Computed values

Within DFT (r2SCAN), TlPdSr$_2$ (space group Amm2) is found to have a density ρ of 6.31 g/cc, an energy of cohesion of 2.95 eV/atom and a DOS at the Fermi level of 0.603 per eV per atom. Within DFT (r2SCAN), GaLuF$_6$ (space group R-3) is found to have a density ρ of 5.12 g/cc, a ΔE vs. competing phases of 27 meV per atom and an energy of cohesion of 5.18 eV/atom.